## VOF2 (P1), Ga substituting for V (site 4 of 4), 1 in 12
GGA-PBEsol results
net spin moment of the cell: 10 μB
largest spin moment on one atom: 1.160 μB

## Al2 Fe3 W2 (R3m, no. 160), substitutional Mn on the Fe site (Mn_Fe) (site 1 of 3), 1 in 12
r²SCAN results
remark: doubtful
net spin moment of the cell: 1 μB
largest spin moment on one atom: 1.665 μB

## alpha-NiMoO4, substitutional Ga on the Ni site (Ga_Ni) (site 1 of 2), 1 in 4
RS-DDH results
theoretical widest gap near the Fermi level: 2.773 eV
theoretical gap between filled and empty levels: 0.000 eV
net spin moment of the cell: 5 μB
largest spin moment on one atom: 1.704 μB
experimental value: undoped NiMoO4 (C2/m): band gap = 2.2 eV

## La2 Mg1 Pd2 (P4/mbm, no. 127), neutral O interstitial (O_i), 30-atom cell
GGA-PBEsol results
density of states within about 0.4 eV of the Fermi level: 0.660 states/eV per atom

## Cs3 F6 Ga1(11-20) surface (R-3, no. 148), 6.7 Å film
DFT-LDA results
theoretical smallest direct gap: 4.860 eV

## In1 Mg1 Rh1 Zr1(1 1 0) surface (F-43m, no. 216), 7.0 Å film
HSE results
remark: doubtful: it includes the strain energy of another functional's geometry
surface energy: 1.5 J/m²

## Zr3TiN4 (Cmmm), neutral Zr vacancy (site 1 of 2), 32-atom cell
DFT-LDA results
density of states within about 0.4 eV of the Fermi level: 0.335 states/eV per atom

## Sr4MnRe3Si4 (I-42m)
r²SCAN results
remark: not the ground state
density: 6.011 g/cm³
mean distance to the nearest neighbour: 2.692 Å
lattice constant a: 5.681 Å
lattice constant c: 18.43 Å
mean distance from Mn to its 4 nearest neighbours: 2.504 Å
mean distance from Re to its 4 nearest neighbours: 2.461 Å

## Nb1 O8 Ru2 W1 (Pmmm, no. 47), neutral Ru vacancy defect (Vac_Ru) (site 2 of 2), 36-atom cell
DFT-LDA results
density of states within about 0.4 eV of the Fermi level: 0.629 states/eV per atom

## Al4 Ni5 Zr1(1 1 0) surface (P4/mmm, no. 123), 8.2 Å film
N12 results
work function: 4.1 eV

## Mg1 S4 Sc1 Ti1 (Imma, no. 74), substitutional Hf on the Ti site (Hf_Ti), 1 in 4
r²SCAN results
density of states within about 0.4 eV of the Fermi level: 0.244 states/eV per atom
spin polarisation near the Fermi level: 68.44 %
net spin moment of the cell: 3.96 μB
largest spin moment on one atom: 1.026 μB

## O4 Rb2 Zn3 (C2/c, no. 15), neutral Zn vacancy defect (Vac_Zn) (site 2 of 2), 36-atom cell
DFT-LDA results
net spin moment of the cell: 1.917 μB
largest spin moment on one atom: 0.255 μB

## Mg1 Te4 Y2(0 1 0) surface (C2/m, no. 12), 10.6 Å film
PET-OMat-S (machine-learned potential) results
surface energy: 0.4 J/m²

## B2 PdAl (Pm-3m), Mo substituting for Pd, 1 in 16
GGA-PBEsol results
density of states within about 0.4 eV of the Fermi level: 0.362 states/eV per atom

## Al1 Ru4 Ti3 (Pmmm, no. 47), neutral Ru antisite on the Al site (Ru_Al), 32-atom cell
GGA-PBEsol results
remark: doubtful: the average over energy may be far from the value at the Fermi level itself, and can even change the other way
density of states within about 0.4 eV of the Fermi level: 0.393 states/eV per atom

## Cs2 F7 Pa1 (C2/c, no. 15), neutral H interstitial (H_i), 40-atom cell
PBEsol0 results
remark: doubtful: differences from other cells or methods may come from unequal k-meshes, smearings or other settings
largest spin moment on one atom: 0.672 μB